Within DFT (PBEsol), Sc-doped rutile TiO₂ with 2 Sc replacing Ti and 1 O vacancy per 8 formula units (film orientation: (110), biaxial strain: 0%, configuration: lowest-energy found, space group: Imm2, axes: ideal rutile (a ≤ b)) (remark: the same calculation in r2SCAN+rVV10 missed its lab check; for one orientation of the dopants; r2SCAN+rVV10 missed a lab check of how strain shifts anatase's soft mode; undoped rutile TiO2 comes out much too soft) is found to have a soft-mode frequency along a of 216 cm-1, a soft-mode frequency along b of 216 cm-1, a soft-mode frequency along c of 259 cm-1, a soft-mode share of the ionic permittivity along a of 0.49, a soft-mode share of the ionic permittivity along b of 0.49 and a soft-mode share of the ionic permittivity along c of 0.31.

Within DFT-LDA, TiO₂ crystallized in the anatase phase (pseudomorphic (101) layer, biaxial strain ε∥ = -0.5%, C2/m, indexed on the ideal anatase cell) (remark: the same calculation in r2SCAN+rVV10 missed its lab check; r2SCAN+rVV10 missed a lab check of how strain shifts anatase's soft mode) is found to have a soft-mode frequency along a of 232 cm-1, a soft-mode frequency along b of 250 cm-1, a soft-mode frequency along c of 350 cm-1, a soft-mode share of the ionic permittivity along a of 0.77, a soft-mode share of the ionic permittivity along b of 0.72 and a soft-mode share of the ionic permittivity along c of 1.

an anatase TiO₂ supercell of 8 formula units with 2 La and 1 Mo substituting for Ti (space group P1, fully optimized lattice, most stable atomic arrangement found, axes referred to ideal anatase with a ≤ b) was studied in DFT (PBEsol) (remark: the same calculation in r2SCAN+rVV10 missed its lab check; the anatase cell is probably only metastable; the anatase cell is partly reconstructed; the cell is polar, so this may be a frozen ferroelectric's response), where its soft-mode frequency along a equals 45 cm-1, its soft-mode frequency along b equals 483 cm-1, its soft-mode frequency along c equals 126 cm-1, its soft-mode share of the ionic permittivity along a equals 0.12, its soft-mode share of the ionic permittivity along b equals 0.11 and its soft-mode share of the ionic permittivity along c equals 0.16.

Within DFT-LDA, perovskite SrTiO3 with 3 Ba for Sr in 4 formula units (lowest arrangement found, (110) film at 0% biaxial strain, space group Pm, pseudocubic axes a ≤ b) (remark: the same calculation in r2SCAN+rVV10 missed its lab check; for one orientation of the dopants; the cell is polar, so this may be a frozen ferroelectric's response; r2SCAN+rVV10 missed a lab check of how strain shifts anatase's soft mode; omits the quantum motion that keeps real SrTiO3 non-polar) is found to have a soft-mode frequency along a of 95 cm-1, a soft-mode frequency along b of 95 cm-1, a soft-mode frequency along c of 125 cm-1, a soft-mode share of the ionic permittivity along a of 0.17, a soft-mode share of the ionic permittivity along b of 0.17 and a soft-mode share of the ionic permittivity along c of 0.34.

Within DFT (PBEsol), SrHfO₃ (perovskite) ((110) epilayer, -2% equibiaxial strain, Pnma, pseudocubic axes chosen so that a ≤ b) (remark: the same calculation in r2SCAN+rVV10 missed its lab check; r2SCAN+rVV10 missed a lab check of how strain shifts anatase's soft mode) is found to have a soft-mode frequency along a of 173 cm-1, a soft-mode frequency along b of 173 cm-1, a soft-mode frequency along c of 138 cm-1, a soft-mode share of the ionic permittivity along a of 0.17, a soft-mode share of the ionic permittivity along b of 0.17 and a soft-mode share of the ionic permittivity along c of 0.18.

Within DFT (PBEsol), Er-doped rutile TiO₂ with 2 Er replacing Ti and 1 O vacancy per 12 formula units (lowest-energy configuration found, zero stress, space group Pm, axes of the ideal rutile cell with a ≤ b) (remark: the same calculation in r2SCAN+rVV10 missed its lab check; the rutile cell can't hold a distortion that may lower it; functionals disagree on whether it's polar; the cell is polar, so this may be a frozen ferroelectric's response; its symmetry isn't settled; undoped rutile TiO2 comes out much too soft) is found to have a soft-mode frequency along a of 12 cm-1, a soft-mode frequency along b of 12 cm-1, a soft-mode frequency along c of 203 cm-1, a soft-mode share of the ionic permittivity along a of 0.50, a soft-mode share of the ionic permittivity along b of 0.50 and a soft-mode share of the ionic permittivity along c of 0.15.

Al/F co-substituted rutile TiO₂ (1 Ti-site Al and 1 O-site F per 8 f.u.) (epitaxial (001) film at a biaxial strain of 0%, most stable of the arrangements tested, Cm phase, in the ideal rutile frame with a ≤ b) was studied in DFT (PBEsol) (remark: the same calculation in r2SCAN+rVV10 missed its lab check; the cell is polar, so this may be a frozen ferroelectric's response; r2SCAN+rVV10 missed a lab check of how strain shifts anatase's soft mode; undoped rutile TiO2 comes out much too soft), where its soft-mode frequency along a equals 91 cm-1, its soft-mode frequency along b equals 91 cm-1, its soft-mode frequency along c equals 91 cm-1, its soft-mode share of the ionic permittivity along a equals 0.12, its soft-mode share of the ionic permittivity along b equals 0.12 and its soft-mode share of the ionic permittivity along c equals 0.12.

perovskite-phase SrTiO₃ with 2 indium substituted for titanium and 1 oxygen vacancy for every 8 formula units (lowest-energy configuration found, zero stress, space group P1, pseudocubic axes with a ≤ b ≤ c) was studied in DFT-LDA (remark: the same calculation in r2SCAN+rVV10 missed its lab check; the cell is polar, so this may be a frozen ferroelectric's response; omits the quantum motion that keeps real SrTiO3 non-polar), where its soft-mode frequency along a equals 163 cm-1, its soft-mode frequency along b equals 44 cm-1, its soft-mode frequency along c equals 44 cm-1, its soft-mode share of the ionic permittivity along a equals 0.14, its soft-mode share of the ionic permittivity along b equals 0.17 and its soft-mode share of the ionic permittivity along c equals 0.14.

Within DFT (PBEsol), defective SrTiO₃ (perovskite, 4 f.u. cell, 1 Sr vacancy + 1 O vacancy) (lowest-energy configuration found, zero stress, space group P1, pseudocubic axes with a ≤ b ≤ c) (remark: the same calculation in r2SCAN+rVV10 missed its lab check; functionals disagree on whether it's polar; the cell is polar, so this may be a frozen ferroelectric's response; omits the quantum motion that keeps real SrTiO3 non-polar) is found to have a soft-mode frequency along a of 231 cm-1, a soft-mode frequency along b of 347 cm-1, a soft-mode frequency along c of 107 cm-1, a soft-mode share of the ionic permittivity along a of 0.30, a soft-mode share of the ionic permittivity along b of 0.27 and a soft-mode share of the ionic permittivity along c of 0.20.

perovskite (CaTiO₃)_8 containing 1 substitutional Mg at Ca positions (stress-free, space group Pm, pseudocubic axes a ≤ b ≤ c) was studied in DFT (PBEsol) (remark: the same calculation in r2SCAN+rVV10 missed its lab check; the cell is polar, so this may be a frozen ferroelectric's response), where its soft-mode frequency along a equals 93 cm-1, its soft-mode frequency along b equals 71 cm-1, its soft-mode frequency along c equals 139 cm-1, its soft-mode share of the ionic permittivity along a equals 0.20, its soft-mode share of the ionic permittivity along b equals 0.52 and its soft-mode share of the ionic permittivity along c equals 0.18.

Within r²SCAN+rVV10, Al/F co-substituted rutile TiO₂ (1 Ti-site Al and 1 O-site F per 8 f.u.) (coherent (110) epitaxy on IrO₂, most stable of the configurations tested, Cm, axes in the ideal rutile setting with a ≤ b) (remark: this method missed its lab check; the cell is polar, so this may be a frozen ferroelectric's response; r2SCAN+rVV10 missed a lab check of how strain shifts anatase's soft mode; undoped rutile TiO2 comes out much too soft) is found to have a soft-mode frequency along a of 69 cm-1, a soft-mode frequency along b of 69 cm-1, a soft-mode frequency along c of 183 cm-1, a soft-mode share of the ionic permittivity along a of 0.16, a soft-mode share of the ionic permittivity along b of 0.16 and a soft-mode share of the ionic permittivity along c of 0.23.

anatase TiO2 with 2 Sc for Ti and 2 Cl for O in 8 formula units (lowest arrangement found, stress-free, space group P1, the ideal anatase cell's axes a ≤ b) was studied in DFT-LDA (remark: the same calculation in r2SCAN+rVV10 missed its lab check), where its soft-mode frequency along a equals 271 cm-1, its soft-mode frequency along b equals 146 cm-1, its soft-mode frequency along c equals 309 cm-1, its soft-mode share of the ionic permittivity along a equals 0.33, its soft-mode share of the ionic permittivity along b equals 0.14 and its soft-mode share of the ionic permittivity along c equals 0.14.